Computed values

Crystal & Case & Method & Remark & Result \\
\hline
Mg:ZrO$_2$ in the antipolar Pbca phase, 6.25 cation% Mg, with compensating V_O on 3.12% of O sites & clamped to the polar phase's (001) plane at -2% biaxial strain, in its own lowest orientation, one quasi-random Zr30Mg2O62 cell & HSE06 on r2SCAN+rVV10 geometries & not checked against measurements & calculated band gap (counting any defect levels) 5.3 eV \\
otherwise clean GaP(110) & reaction Cl* → Cl(g) (desorption of a radical) at a surface Ga atom, a neighbouring P bears nothing, 1.25 nm² cell & RPBE//r2SCAN+rVV10 & not checked against measurements & desorption energy 2.07 eV \\
hydrolytic breaking of the Si-Si bond by aqueous acid (H$_3$O⁺) in silicon modeled as the cluster SiH$_2$F-SiH$_3$ & 3 further explicit waters, etchant at 1 mol/L, associative path & ωB97M-V/SMD//B3LYP-D4 & this method missed its lab check; the change with temperature is unreliable; probably too high, as the hydronium must stay beside the bond & Gibbs energy barrier at 80 °C (largest rise from the reactants or any minimum reached first) 165.5 kJ/mol; log10 of the Eyring rate per bond in s⁻¹ (80 °C, 1 mol/L of etchant) -11.6; Gibbs energy barrier at 160 °C (largest rise from the reactants or any minimum reached first) 181.5 kJ/mol; log10 of the Eyring rate per bond in s⁻¹ (160 °C, 1 mol/L of etchant) -8.9 \\
heavily doped BP (F-43m) with 1.56% substitution of B by C ([C] = 6.7×10²⁰ cm⁻³) & periodic array of neutral dopants, at the undoped r2SCAN lattice, no spin-orbit coupling & TASK on r2SCAN geometries & the same calculation in HSE06 missed its lab check & calculated change in the band gap on doping (between the host-like band edges) -0.074 eV \\
zircon (ZrSiO$_4$) & Rh$_\text{Si}$ defect & HSE06 & less sure for a partly filled d or f shell; an unsure finite-size correction; the carriers may be the host's own; a charge may not be stable; the host's gap may be too narrow & transition level above valence band (-4/-5) 6.02 eV; transition level below conduction band (-4/-5) 0.44 eV \\
Co at the Σ3(112)[1$\bar{1}$0] symmetric tilt GB in fcc Cu & substituting for Cu, 6.39 solute atoms per nm² & PBEsol + Landauer transport & the same calculation in r2SCAN missed its lab check on pure metals' clean boundaries; the solute hardly binds there; the solute's site lies off the boundary plane; the functionals differ widely on the added resistance; what a magnetic solute adds depends strongly on the functional; may not be converged & specific resistance added to the clean boundary's 0.24 fΩ m²; specific resistance 0.344 fΩ m²; mean electron reflection probability 28.0 %; Landauer conductance per area 0.8130 ×10¹⁵ S/m² \\
short-circuited TiN(111)/Al$_{0.67}$Sc$_{0.33}$N(0001)/TiN(111) capacitor with a wurtzite film and Ti-terminated electrodes & 8 cation planes thick, ordered alloy with zigzag chains of the rarer cation, rock-salt TiN strained to fit the film, abrupt single-domain model, with Sc in place of all the outermost cations at its top interface & TASK on r2SCAN+rVV10 geometries & not checked against measurements; the electrode is strained by up to 5.6%; carriers spilled into the film in r2SCAN+rVV10, so barriers and fields reflect a pinned band edge, not the interface; such voltages were far off in lab checks, mostly with the wrong sign & built-in voltage (top electron barrier minus bottom, at zero displacement field) -0.79 V \\
amorphous oxide with a metal composition of In:Ga:Zn = 1:2:1 & O atom (bonded to 1 In and 2 Ga at 1.83 to 2.14 Å) (the lower in coupling of 2 such), defect-free, quenched sample 6 & r2SCAN with semicore states & such values missed their lab check; a learned potential made the glass; the sign means little, as η is near 1 & quadrupole coupling C_Q of ¹⁷O -4.67 MHz \\